Simulation summary

At the rVV10 level, Ru2IrNi2Al5 (space group P4mm) (+3% uniaxial strain along [100]) shows a density of states within about 0.2 eV of the Fermi level of 0.429 states/eV per atom.
According to HSE06, WIr2Ni (space group P4/mmm) has an elastic Debye temperature of 382.0 K.
According to SCAN, Cu$_6$Mg$_2$C (space group Fm-3m) has a volume of 12.1 Å³ per atom.
According to HSE06, AlTl$_4$AgSe$_8$ (space group P-42m) has a computed band gap of 0.71 eV.
According to PET-OMat-S (machine-learned potential), Cu$_2$CdBaP$_2$ (space group P-3m1) has an elastic constant C44 of 19.22 GPa, a Poisson's ratio (Hill average) of 0.352, a longitudinal speed of sound in a polycrystal of 4.029 km/s, a transverse speed of sound in a polycrystal of 1.924 km/s and an elastic Debye temperature of 238.3 K.
According to vdW-DF-cx, Sr2SBr2 (space group R-3m) has a volume of 32.5 Å³ per atom.
At the r2SCAN level, GaInAsSb (space group P4mm) ((001) in-plane biaxial strain of +1.5%, no out-of-plane cell relaxation) shows a mean distance to the nearest neighbour of 2.667 Å, a shortest distance from Ga to its first shell of neighbours of 2.733 Å and a longest distance from Ga to its first shell of neighbours of 2.816 Å.
According to AM05, Si6GeC5 (space group P31m) (remark: doubtful: it includes the strain energy of another functional's geometry) has an energy of mixing from SiC and SiGe in the P63mc structure of 198.1 meV/atom.
According to PBEsol, VRbOBr$_2$Cl$_2$ (space group C2) (remark: doubtful) has a lattice constant a of 12.23 Å and a lattice constant b of 4.614 Å.
At the r2SCAN level, Sn$_2$Cd$_3$ZnSr$_2$Si$_2$ (space group C2) (remark: without LO-TO splitting) shows a top optical phonon of 311 cm⁻¹.
At the WC level, kagome FeGe (-1.2% [1-100] uniaxial strain) shows a density of states within about 0.2 eV of the Fermi level of 0.789 states/eV per atom, a spin polarisation near the Fermi level of -46.25 % and a largest spin moment on one atom of 1.527 μB. In experiments on unstrained FeGe (hexagonal, P6/mmm), the ordered moment is 1.67 μB (for Fe, 4.2 K).
According to r2SCAN, TiLa$_2$BaO$_6$ (space group R3) has an elastic constant C13 of 61.13 GPa, an elastic constant C33 of 90.55 GPa, an elastic constant C44 of 29.22 GPa, a Poisson's ratio (Hill average) of 0.343, a longitudinal speed of sound in a polycrystal of 4.946 km/s and a transverse speed of sound in a polycrystal of 2.419 km/s.
According to LDA, InHg$_2$AgSe$_2$S$_2$ (space group Fmm2) has an energy of formation of -0.34 eV per atom.
At the HSE06 level, SnTaTi$_2$ (space group P4/mmm) shows an elastic constant C13 of 98.79 GPa, an elastic constant C33 of 243.0 GPa, an elastic constant C44 of 94.39 GPa, a Poisson's ratio (Hill average) of 0.301, a longitudinal speed of sound in a polycrystal of 5.057 km/s and a transverse speed of sound in a polycrystal of 2.698 km/s.
At the HSE06 level, YLa$_3$S$_6$ (space group P3m1) ((11-20) in-plane biaxial strain of -1.5%, no out-of-plane cell relaxation) shows a computed smallest direct gap of 3.012 eV.
At the vdW-DF3-opt1 level, ordered Sn$_{0.5}$Ge$_{0.5}$ (space group P-3m1) shows a computed band gap of 0.00 eV.
According to optB88-vdW, NbScB$_2$ (space group Amm2) (remark: doubtful: it includes the strain energy of another functional's geometry) has an energy of formation of -0.61 eV per atom.
At the HSE06 level, TiMnF$_6$ (space group Fm-3m) shows a lattice constant a of 7.954 Å, a density of 2.862 g/cm³ and a mean distance to the nearest neighbour of 1.896 Å. Measurements on TiMnF6 (VF3 type, R-3c) find a density of 3.09 g/cm³ (powder, X-ray density).
At the Stillinger-Weber (force field) level, Hg4Cd3Se2Te5 (space group R3m) shows a bulk modulus of 45 GPa.
According to HSE06, ScAuAg (space group I4mm) (+2% uniaxial strain along [110], other dimensions held) has a computed band gap of 0.00 eV.
At the rev-vdW-DF2 level, MoReS$_3$Te (space group P3m1) shows a volume of 19.2 Å³ per atom.
At the rev-vdW-DF2 level, In$_5$Sr (space group P6/mmm) shows a density of states within about 0.2 eV of the Fermi level of 0.472 states/eV per atom.
At the r2SCAN+D3(BJ) level, GeSbTe3 (space group R-3) shows a lowest optical phonon at the zone centre (negative if imaginary) of 39.02 cm⁻¹.
At the HSE06 level, TiNi4Ga (space group Cmmm) (on the lattice of ScNi4Ga) shows a computed band gap of 0.00 eV.
According to HISS, Mg3GaO (space group Pm-3m) has a computed band gap of 0.00 eV.
At the HSE06 level, Sn$_6$O (space group P-31m) shows a volume of 24.1 Å³ per atom.
At the HSE06 level, AlWO$_4$ (space group Cmmm) (+2% (001) biaxial strain) shows a density of states within about 0.2 eV of the Fermi level of 0.056 states/eV per atom, an energy relative to the unstrained cell of 12.87 meV/atom and a mean in-plane stress, positive in tension of 10.20 GPa.
At the r2SCAN level, KInO2 (space group P63/mmc) (+1% biaxial strain in the (11-20) plane) shows an energy relative to the unstrained cell of 1.716 meV/atom and a mean in-plane stress, positive in tension of 1.875 GPa.
At the LDA level, Pb4GeSn3 (space group Cmm2) (+1.2% uniaxial strain along [001]) shows a density of states within about 0.2 eV of the Fermi level of 0.188 states/eV per atom, an energy relative to the unstrained cell of 0.490 meV/atom and a uniaxial stress, positive in tension of 0.355 GPa.
According to GW (G0W0@HSE06), B1 CdS has a computed band gap of 1.40 eV. In experiments on CdS (phase not stated), the band gap is 2.4 eV (bulk macrocrystals).
According to PBEsol, NbTaSr$_2$O$_7$ (space group Cm) has a volume of 17.6 Å³ per atom.
According to HSE06, SnPdLuLi (space group F-43m) (with the lattice vectors of LiLuNiSn) has a computed band gap of 0.64 eV.